monoclinic C₁₂H₁₀Br₂O₆ (space group P2₁/c, monoclinic) by r2SCAN+rVV10 => 2p-projected electron count per C site in the occupied bands 2.5, barycentre of the filled part of the C 2p band referenced to the valence band edge E_v -4.79 eV, 1s-projected electron count per H site in the occupied bands 0.7, barycentre of the filled part of the H 1s band referenced to the valence band edge E_v -4.31 eV, 2p-projected electron count per O site in the occupied bands 4.5, barycentre of the filled part of the O 2p band referenced to the valence band edge E_v -3.40 eV
monoclinic Tl₃UTe₄ (space group P2/c, monoclinic) by r2SCAN+rVV10 => 6s-projected electron count per Tl site in the occupied bands 1.9, barycentre of the filled part of the Tl 6s band referenced to the valence band edge E_v -4.67 eV, 6p-projected electron count per Tl site in the occupied bands 1.1, 6d-projected electron count per U site in the occupied bands 2.7, 5f-projected electron count per U site in the occupied bands 2.9, barycentre of the filled part of the U 5f band referenced to the valence band edge E_v -0.98 eV
tetragonal HfZrPt₂Cu₂In₂ (space group P4̄m2, tetragonal) by DFT (r2SCAN) => 5d-projected electron count per Hf site in the occupied bands 3.2, centre of gravity of the occupied Hf 5d states with respect to the Fermi energy -2.88 eV, 4d-projected electron count per Zr site in the occupied bands 3.1, centre of gravity of the occupied Zr 4d states with respect to the Fermi energy -2.60 eV, 5d-projected electron count per Pt site in the occupied bands 8.9, centre of gravity of the occupied Pt 5d states with respect to the Fermi energy -3.84 eV
orthorhombic IrSi₂ (space group Cmce, orthorhombic) by DFT (r2SCAN) => 5d-projected electron count per Ir site in the occupied bands 8.1, centre of gravity of the occupied Ir 5d states with respect to the Fermi energy -4.08 eV, 3p-projected electron count per Si site in the occupied bands 2.7, centre of gravity of the occupied Si 3p states with respect to the Fermi energy -4.66 eV